## AgRh2Se4 (I4_1/amd), neutral Rh antisite on the Ag site, 28-atom supercell, referenced to the pure elements
PET-OMat-S (machine-learned potential) results
defect formation energy: 0.17 eV

## LuTaO4 (lutetium tantalate) (I4_1/a)
DFT-r2SCAN results
unit-cell edge length a: 5.147 Å
cell parameter along the c axis: 10.81 Å
crystallographic density D_x: 9.736 g/cm3
average nearest-neighbor distance ⟨d_NN⟩: 1.954 Å
average distance between Lu and its 8 nearest neighbours: 2.317 Å
experiment: LuTaO4 (phase not stated): density 9.75 g/cm³

## MgO8Sc4Zn (R3m), neutral missing O atom (next to 3 Sc and 1 Zn), 28-atom supercell, referenced to the pure elements
DFT (LDA) results
remark: doubtful: it includes the strain energy of another functional's geometry
defect formation energy: 6.41 eV

## Ca2MgS3 (P-3m1)
DFT-HSE06 results
average volume per atom: 21.2 Å^3/atom

## A15 Mo3Si (Pm-3n), Re substituting for Si, 1 in 8
DFT (LDA) results
average DOS within approximately ±0.4 eV of the Fermi level: 0.608 states/eV per atom

## Pd15CuIn4 (P4/mmm), neutral N interstitial, 40-atom cell, from the pure elements
r2SCAN+D3(BJ)-ATM results
remark: doubtful: it includes the strain energy of another functional's geometry
defect formation energy: 1.39 eV

## AsPd5Pt (P4/mmm), As-site Si, 1/4 substitution
PBEsol+DMFT results
largest persistent d-electron local moment in the paramagnet: 0.045 μB
largest instantaneous d-shell magnetic moment: 0.741 μB

## AlGeSc (P4/nmm), neutral Sc self-interstitial, 24-atom supercell, referenced to the pure elements
DFT-r2SCAN results
defect formation energy: 4.64 eV

## CdMgSe4Zn2 (Cm), Se-site As (next to 1 Cd, 1 Mg and 2 Zn), 1/16 substitution
DFT-HSE06 results
remark: doubtful: a missing or small moment may come from starting with too little spin, or none
computed largest energy gap near the Fermi level: 1.972 eV
computed occupied-unoccupied gap: 0.000 eV

## Pt3Si(110) surface (C2/m), 13.6-Å-thick slab
DFT-r2SCAN results
surface formation energy: 1.50 J m⁻²

## KLiS (P63/mmc), (11-20) surface, 6.2 Å film
DFT-PBEsol results
valence band maximum below the vacuum level: 4.26 eV

## epsilon-gallium selenide, Ga-site Cr (site 1 of 2), 1/16 substitution
rev-vdW-DF2 results
total spin magnetic moment of the cell: 3.065 μB
largest atomic spin magnetic moment: 2.972 μB

## BrCaI2K(010) surface (P2_1/m), 9.1-Å-thick slab
MVS results
electron affinity (EA): 1.59 eV

## AuGa2Sc4Zn (R-3m), Zn-site Cd, 1/4 substitution
DFT-r2SCAN results
average DOS within approximately ±0.4 eV of the Fermi level: 0.633 states/eV per atom

## Ga6Hf6NiPd5 (P3), widely separated impurity pair
DFT-HSE06 results
remark: doubtful: it includes the strain energy of another functional's geometry
energy of the pair relative to the two isolated defects: -0.015 eV

## Cl2LiRb (P4/nmm), Cl-site Br (4-fold site), with 3.12% bromine
DFT-r2SCAN results
computed largest energy gap near the Fermi level: 5.460 eV
computed occupied-unoccupied gap: 5.460 eV

## MgHfSb (P4/nmm)
DFT-r2SCAN results
average volume per atom: 22.7 Å^3/atom

## Al6Au2Ba2Si3 (I4mm), Al-site Fe (next to 1 Al and 4 Au), 1/12 substitution
DFT-r2SCAN results
substitution energy: 1.63 eV

## CaPdRhY (F-43m), Pd-site Ni, 1/8 substitution
DFT-PBEsol results
substitution energy: 1.23 eV

## LaPtGaN (P4/nmm), neutral Ga-on-La antisite, 32-atom cell
DFT-r2SCAN results
average outward displacement of the defect's nearest neighbors: 0.032 Å
largest displacement of a host atom: 0.207 Å

## Co2AlSi2 (P-3m1)
DFT-r2SCAN results
computed energy band gap: 0.00 eV

## Mg2SiO4 (magnesium orthosilicate) (Fd-3m), Si-site Cu, 1/8 substitution
DFT-HSE06 results
remark: doubtful: it includes the strain energy of another functional's geometry
substitution energy: 10.77 eV

## NbO5V (Pnma)
vdW-DF-C09 results
remark: doubtful: it includes the strain energy of another functional's geometry
ΔH_f: -2.70 eV/atom

## cryolite-type sodium hexafluoroferrate, neutral missing F atom (site 1 of 3), periodic cell with 40 atoms
r2SCAN+rVV10 results
total spin magnetic moment of the cell: 19 μB
largest atomic spin magnetic moment: 4.108 μB

## KO3PdSm(100) surface (C2/m), 6.3-Å-thick slab
DFT-PBEsol results
WF: 2.86 eV

## Cr2MoN4W(11-20) surface (P-6m2), 4.2-Å-thick slab
DFT-HSE06 results
average DOS within approximately ±0.2 eV of the Fermi level: 0.333 states/eV per atom

## Lu4O12Zr3 (P-1), neutral missing Zr atom (site 1 of 2), periodic cell with 38 atoms
DFT-r2SCAN results
remark: doubtful: two programs disagree under PBEsol
total spin magnetic moment of the cell: 4 μB
largest atomic spin magnetic moment: 0.753 μB

## Nb2Ta2Ti(100) surface (C2/m), 13.4-Å-thick slab
DFT-PBEsol results
average DOS within approximately ±0.2 eV of the Fermi level: 1.390 states/eV per atom

## Au3BiIn3Sb2(11-20) surface (P3m1), 6.9-Å-thick slab
DFT-r2SCAN results
WF: 4.32 eV

## TiZn5Zr4 (P4/mmm)
DFT (LDA) results
remark: doubtful: it includes the strain energy of another functional's geometry
ΔH_f: -0.28 eV/atom

## B2C2Y (I4/mcm)
PET-OMAD-S (machine-learned potential) results
ΔH_f: -0.49 eV/atom

## AgLaYZn (P4mm)
DFT-PBEsol results
bulk modulus: 62 GPa